DFT results

formula & symmetry & case & theory & remark & result \\
\hline
the gas-phase reaction Ti(N(CH3)2)4 + C6H5OH → Ti(OC6H5)(N(CH3)2)3 + HN(CH3)2 & - & second reactant: a molecular model of a phenolic hydroxyl; surface modeled: an oxidised carbon mask, or a resist & ωB97X-D3(BJ) & - & r(Ti–N) of the reacting bond in the first reactant 1.90 Å; Mayer's bond order for the reacting titanium-nitrogen bond in the first-listed reactant 0.96; q$_{Hirshfeld}$(Ti) in the first reactant 0.51 e; bond distance d(H–O) (reactant 2, reacting bond) 0.96 Å; second-reactant Mayer bond order for the H–O bond that undergoes reaction 0.96 \\
Mo$_{3}$Al(110) slab & Pm$\bar{3}$n & outer planes as cut: Mo2/Mo2/Al2/Mo2 at depths of 0.0/0.9/1.8/2.6 Å & optB88-vdW//rev-vdW-DF2 & not checked against measurements & specific surface energy (at mid-range chemical potentials) 3.52 J/m² \\
clean ruthenium (0001) surface & - & trimethylaluminium adsorbed on a full inhibitor layer of acetic acid (bound by AcOH → C2H3O2* + ½ H2; 7.6 per nm²), less one molecule per cell,, 10 Pa gas pressure, 1.57 nm² cell & transition-state theory on optB88-vdW//r²SCAN+rVV10 & not checked against measurements; the inhibitors move aside, over an unknown barrier; with estimated vibrations & common logarithm of the fraction of sites occupied by the intact molecule at equilibrium at 250 °C, disregarding reactions -6.6 \\
gas-phase dissociative ionization e⁻ + BH2(OSiMe3) → BH2 + OSiMe3⁺ (rearranged) + 2 e⁻ & - & - & B2GP-PLYP-D3(BJ)//ωB97X-D3(BJ) & not checked against measurements & reaction threshold energy from thermochemistry at 0 K 12.43 eV \\